DFT results

Calculations on As1 Ge2 In1 [Pmm2] with HSE06 yield a calculated band gap Eg of 0.32 eV.

Calculations on ordered Cs2Ga0.5Al0.5Bi2 [P2_1/m] with r²SCAN yield a net spin moment of 0.00 μ_B/atom.